DFT results

1. amorphous In-Ga-Zn oxide (In:Ga:Zn = 2:1:3), Zn atom (bonded to 4 O; 3.57 Å from the defect) at an O vacancy (charge 0; the missing O was bonded to 1 In, 1 Ga and 2 Zn; nearest metals Ga at 1.7 Å, In at 1.9 Å, Zn at 2.0 Å, Zn at 2.6 Å and Ga at 2.8 Å): r²SCAN (remark: such values missed their lab check; a learned potential made the glass; it may ionize in a larger cell) zinc-67 quadrupolar coupling C_Q 26.3 MHz, electric-field-gradient (EFG) asymmetry η 0.44
2. amorphous InGaZnO4 of low density (5.53 g/cm³), Zn atom (bonded to 4 O at 1.93 to 2.06 Å), defect-free, quenched sample 1: r²SCAN (remark: such values missed their lab check; a learned potential made the glass) zinc-67 quadrupolar coupling C_Q -21.8 MHz, electric-field-gradient (EFG) asymmetry η 0.48
3. amorphous In-Ga-Zn-O (In:Ga:Zn = 5:1:3), Zn atom (bonded to 4 O at 1.91 to 2.08 Å), no defects, quench #1: LAK on r2SCAN geometries (remark: such values missed their lab check; a learned potential made the glass) zinc-67 quadrupolar coupling C_Q 11.6 MHz
4. a-In-Zn-O (cation ratio In:Zn = 1:5), Zn atom (bonded to 4 O at 1.95 to 2.00 Å) (the lower in coupling of 2 such), no defects, quench #1: r²SCAN (remark: such values missed their lab check; a learned potential made the glass) zinc-67 quadrupolar coupling C_Q 6.0 MHz, electric-field-gradient (EFG) asymmetry η 0.35
5. a-In-Zn-O (cation ratio In:Zn = 1:1), Zn atom (bonded to 4 O; 2.59 Å from the defect) at an O vacancy holding two H (charge 0; as two H on metals; the missing O was bonded to 4 In; nearest metals In at 2.1 Å, In at 2.2 Å, In at 2.2 Å, In at 2.3 Å and Zn at 3.5 Å): r²SCAN (remark: such values missed their lab check; a learned potential made the glass) zinc-67 quadrupolar coupling C_Q 23.2 MHz, electric-field-gradient (EFG) asymmetry η 0.63
6. amorphous In-Zn oxide (In:Zn = 1:3), Zn atom (bonded to 4 O; 3.92 Å from the defect) at an O vacancy (charge +2; the missing O was bonded to 4 Zn; nearest metals Zn at 2.4 Å, Zn at 2.5 Å, Zn at 2.5 Å, Zn at 2.6 Å and Zn at 2.8 Å): r²SCAN (remark: such values missed their lab check; a learned potential made the glass) zinc-67 quadrupolar coupling C_Q -17.1 MHz, electric-field-gradient (EFG) asymmetry η 0.78
7. amorphous Ga-Zn oxide (Ga:Zn = 1:1), Zn atom (bonded to 4 O; 3.05 Å from the defect) at an O vacancy holding two H (charge +2; as one H on metal and a hydroxyl; the missing O was bonded to 2 Ga and 1 Zn; nearest metals Ga at 1.7 Å, Ga at 2.1 Å, Zn at 2.2 Å, Zn at 3.3 Å and Zn at 3.5 Å): LAK on r2SCAN geometries (remark: such values missed their lab check; a learned potential made the glass) zinc-67 quadrupolar coupling C_Q 32.8 MHz
8. a-Ga-Zn-O (cation ratio Ga:Zn = 1:5), Zn atom (bonded to 4 O; 3.75 Å from the defect) at interstitial H (charge -1; as a hydroxyl; nearest metals Zn at 2.4 Å, Zn at 2.4 Å, Zn at 2.6 Å, Zn at 2.6 Å and Zn at 3.3 Å): r²SCAN (remark: such values missed their lab check; a learned potential made the glass; it may ionize in a larger cell; metals trap two of the electrons, and in HSE06 such forms are almost never as stable as charge +1; includes a lasting rearrangement of the glass) zinc-67 quadrupolar coupling C_Q 17.8 MHz, electric-field-gradient (EFG) asymmetry η 0.83
9. amorphous In-Ga-Zn-O (In:Ga:Zn = 4:2:3), Zn atom (bonded to 4 O at 1.89 to 2.13 Å), no defects, quench #3: r2SCAN with semicore states (remark: such values missed their lab check; a learned potential made the glass) zinc-67 quadrupolar coupling C_Q 32.1 MHz
10. amorphous In-Ga-Zn-O (In:Ga:Zn = 5:1:6), Zn atom (bonded to 4 O; to 5 O without the defect; 2.61 Å from the defect) at an O vacancy (charge 0; the missing O was bonded to 2 In and 2 Zn; nearest metals In at 1.4 Å, Zn at 2.2 Å, Zn at 2.6 Å, Zn at 2.6 Å and In at 2.7 Å): r²SCAN (remark: such values missed their lab check; a learned potential made the glass) zinc-67 quadrupolar coupling C_Q 35.6 MHz, electric-field-gradient (EFG) asymmetry η 0.28
11. amorphous In-Ga-Zn-O (In:Ga:Zn = 3:1:2), Zn atom (bonded to 4 O; 3.76 Å from the defect) at an O vacancy holding one H (charge -1; as H on metal; the missing O was bonded to 1 In, 1 Ga and 2 Zn; nearest metals Zn at 1.9 Å, Ga at 1.9 Å, Zn at 2.4 Å, In at 3.2 Å and Ga at 3.4 Å): r²SCAN (remark: such values missed their lab check; a learned potential made the glass; it may ionize in a larger cell; metals trap two of the electrons, and in HSE06 such forms are almost never as stable as charge +1) zinc-67 quadrupolar coupling C_Q 26.8 MHz, electric-field-gradient (EFG) asymmetry η 0.32
12. amorphous In-Ga-Zn oxide (In:Ga:Zn = 2:1:1), Zn atom (bonded to 4 O at 1.89 to 2.05 Å), defect-free, quenched sample 6: r²SCAN (remark: such values missed their lab check; a learned potential made the glass) zinc-67 quadrupolar coupling C_Q 28.3 MHz, electric-field-gradient (EFG) asymmetry η 0.06